First-principles data

- LaPdAg2In4 [R-3m]: GGA-PBEsol density of states within about 0.2 eV of the Fermi energy 0.432 states/eV per atom, VRH shear modulus G 21.66 GPa, Young's modulus (Voigt–Reuss–Hill average) 59.38 GPa, C11 134.3 GPa, C12 74.44 GPa, C13 53.76 GPa
- NbRh2Al3 [P4/mmm], (110) surface, 8.3 Å film: GGA-PBEsol density of states within about 0.2 eV of the Fermi energy 0.638 states/eV per atom
- (100)-oriented α-VIr surface [Cmmm], 11.5 Å thick: r2SCAN+SOC density of states within about 0.2 eV of the Fermi energy 0.957 states/eV per atom
- MgCo5Ga4 [P4/mmm]: HISS density of states within about 0.2 eV of the Fermi energy 0.164 states/eV per atom